Simulation summary

Compound; Space group; Functional; Calculated band gap with spin-orbit coupling [eV]
La4Sb2N2S; C2/m; DFT-HSE06; 0.00